First-principles data

Formula, Space group, Functional, Result
trigonal Zr3O, "P-31m, no. 162", "PBEsol, quasi-harmonic to first order", mean linear thermal expansion at 300 K by PBEsol 7.3 10⁻⁶/K; mean linear thermal expansion from 300 to 1000 K by PBEsol 8.1 10⁻⁶/K; mean Grüneisen parameter at 300 K by PBEsol 1.41
orthorhombic BaAu4Cd2, "Pnnm, no. 58", "PBEsol, quasi-harmonic to first order", mean linear thermal expansion at 300 K by PBEsol 17.3 10⁻⁶/K; mean linear thermal expansion from 300 to 1000 K by PBEsol 17.6 10⁻⁶/K; mean Grüneisen parameter at 300 K by PBEsol 2.33; thermal pressure coefficient at 300 K by PBEsol 4.35 MPa/K
orthorhombic Ni3Si6As2P7, "Imm2, no. 44", "PBEsol, quasi-harmonic to first order", mean linear thermal expansion at 300 K by PBEsol 2.8 10⁻⁶/K; mean linear thermal expansion from 300 to 1000 K by PBEsol 4.0 10⁻⁶/K; mean Grüneisen parameter at 300 K by PBEsol 0.45; thermal pressure coefficient at 300 K by PBEsol 0.90 MPa/K
orthorhombic Ca3Zn4Ga7, "Immm, no. 71", "PBEsol, quasi-harmonic to first order", mean linear thermal expansion at 300 K by PBEsol 22.2 10⁻⁶/K; mean Grüneisen parameter at 300 K by PBEsol 1.83; thermal pressure coefficient at 300 K by PBEsol 3.95 MPa/K
cubic ScRu2Al, "Fm-3m, no. 225", "PBEsol, quasi-harmonic to first order", mean linear thermal expansion at 300 K by PBEsol 9.3 10⁻⁶/K; mean linear thermal expansion from 300 to 1000 K by PBEsol 10.1 10⁻⁶/K; mean Grüneisen parameter at 300 K by PBEsol 1.86
B2 LaMg, "Pm-3m, no. 221", "PBEsol, quasi-harmonic to first order", mean linear thermal expansion at 300 K by PBEsol 13.1 10⁻⁶/K; mean linear thermal expansion from 300 to 1000 K by PBEsol 14.1 10⁻⁶/K; mean Grüneisen parameter at 300 K by PBEsol 1.03; thermal pressure coefficient at 300 K by PBEsol 1.40 MPa/K
cubic PaHfMo2, "Fm-3m, no. 225", "PBEsol, quasi-harmonic to first order", mean linear thermal expansion at 300 K by PBEsol 9.1 10⁻⁶/K; mean linear thermal expansion from 300 to 1000 K by PBEsol 9.6 10⁻⁶/K; mean Grüneisen parameter at 300 K by PBEsol 2.05
Zr5Bi3Sb, P63/mcm, "PBEsol, quasi-harmonic to first order", mean linear thermal expansion at 300 K by PBEsol 11.6 10⁻⁶/K; mean linear thermal expansion from 300 to 1000 K by PBEsol 12.0 10⁻⁶/K; mean Grüneisen parameter at 300 K by PBEsol 2.02; thermal pressure coefficient at 300 K by PBEsol 3.63 MPa/K